{"formula": "BaMnRuAs2", "sg": "P4/nmm, #129", "xc": "DFT (r2SCAN)", "maximum local magnetic moment [μB]": 3.93, "spontaneous magnetization [T]": 0.00, "unsigned degree of spin polarisation at EF [%]": 0.0, "FM stabilisation energy against the most favourable competing order [meV per magnetic atom]": -416.5}